- trigonal PbPt₂Te₃ (P3̄m1, No. 164): r²SCAN+rVV10 compression modulus 55 GPa
- ThAl2 (P6/mmm), (10-12) surface: r2SCAN meta-GGA E_vac − E_F 3.55 eV
- costibite cobalt sulfoantimonide (Pmn2₁, No. 31): r²SCAN+rVV10 ΔE_f -0.39 eV atom⁻¹
- monoclinic Cs₈Hg₇MnH₈F₄₈ (Cm, No. 8): r2SCAN meta-GGA ΔE_f -1.82 eV atom⁻¹